At the Tersoff (force field) level, Ge$_2$Si (space group P3m1) (+2% uniaxial strain along [11-20]) shows a V/N of 22.0 A^3/atom.
At the vdW-DF level, Sr$_2$ZrSnO$_6$ (space group I4/m) shows an electron effective mass m* of 0.46 mₑ.